First-principles data

At the PBEsol level, a phosphorus atom occupying a germanium lattice site (site 7 of 9) in Sn₄Ge₉Si₃ [P1] (on 1 of 18 sublattice sites) shows a computed HOMO-LUMO gap of 0.000 eV.
According to PBEsol, Cd₆SO₅ [R3] has an E_form of -0.9 eV atom⁻¹.
At the vdW-DF2 level, Na₅HClF₃ [Cm] shows a computed bandgap energy of 4.1 eV.
According to PBEsol, a neutral iridium monovacancy in MgIrAgIn [F-43m] (32-atom host supercell, chemical potentials taken from the elemental phases) (remark: doubtful) has an E_form of 0.1 eV.
According to r2SCAN, the (010) Sr₂Ag₂ZrS₅ surface [C2/m] (3.9 Å slab) has an IP of 6.1 eV.
According to HSE06, CaPuO₄ [R-3m] (remark: doubtful) has a DOS near E_F (about ±0.2 eV) of 0.182 states/eV per atom and a spin polarization near the Fermi level of 100 %.
According to r2SCAN, a neutral W vacancy in Ta2WCN2 [P1] (36-atom cell) has a DOS near E_F (about ±0.4 eV) of 0.216 states/eV per atom.
At the PBEsol level, Sc6BiSe3 [P21/m] shows a DOS near E_F (about ±0.4 eV) of 0.713 states/eV per atom.
At the r2SCAN+rVV10 level, Hf₂WGa₂ [P4/mbm] shows a DOS near E_F (about ±0.2 eV) of 0.467 states/eV per atom.
At the r2SCAN level, a cobalt atom occupying a ruthenium lattice site in TiRu₄Al₃ [I4/mmm] (on 1 of 16 sublattice sites) shows a DOS near E_F (about ±0.4 eV) of 0.633 states/eV per atom.
According to r2SCAN, a neutral silicon-on-bismuth antisite in Sc₅Si₂Bi [Fmmm] (32-atom supercell) has a DOS near E_F (about ±0.4 eV) of 1.071 states/eV per atom.
According to PBEsol, a neutral oxygen monovacancy (site 9 of 9) in La₄Y₂O₉ [Cm] (30-atom host supercell, chemical potentials taken from the elemental phases) has an E_form of 6.3 eV.
At the PBEsol level, Ti₃Mo₂Co [P4/mmm] (remark: without LO-TO splitting) shows a highest-frequency Γ mode without LO–TO splitting of 296 cm⁻¹.
At the BLYP level, LiLa₂O₃H [Immm] (remark: doubtful: it includes the strain energy of another functional's geometry) shows an E_form of -2.7 eV atom⁻¹.
According to r2SCAN, a slab model of the (10-10) surface of Rb₂AgRhCl₆ (around 12 Å in thickness, indices relative to the ordered structure's axes, outermost Rb exchanged for Na) has an E_vac − E_CBM of 4.2 eV.
According to DD-PBE0, a neutral K vacancy in RbKAlF5 [Pmmm] (32-atom cell) has a computed maximum gap around the Fermi energy of 10.44 eV, a computed HOMO-LUMO gap of 0.184 eV, a total spin moment m_s of the cell of 1 μB and a largest local magnetic moment (spin contribution) of 0.090 μB.
At the SCAN+rVV10 level, a chlorine atom occupying an oxygen lattice site (next to 1 Ir and 1 W) in NbWIrO₉ [P3] (on 1 of 27 sublattice sites) (remark: doubtful: it includes the strain energy of another functional's geometry) shows a substitution energy E_sub of 0.4 eV.
At the DSH level, SnGeSe4 [P-42c] shows a computed maximum gap around the Fermi energy of 1.888 eV and a computed HOMO-LUMO gap of 1.888 eV.
At the HSE06 level, the (100) MgAc₂O₄ surface [I4/mmm] (3.9 Å slab) shows a computed minimum direct band gap of 3.700 eV.
According to PBEsol, a slab model of the (101) surface of Y₄ZnAl (thickness ≈ 10 Å, Lu substituted for the outermost Y) has a DOS near E_F (about ±0.2 eV) of 1.101 states/eV per atom.
According to HSE06, the (11-20) RuRhCoAl surface [P3m1] (8.2 Å slab) (remark: doubtful: it includes the strain energy of another functional's geometry) has a surface energy σ of 2.1 J/m².
At the PET-MAD-S 1.6 (machine-learned potential) level, LiBaAlF₆ [P312] shows a bulk modulus B of 57 GPa.
At the PBEsol level, the (001) NiCu₈ surface [I4/mmm] (3.6 Å slab) shows a vacuum work function of 4.9 eV.
According to HISS, a sheet of Ta2CrS5Se [Cm] (2 layers) has a total magnetic moment per atom of 0.2 μB per atom.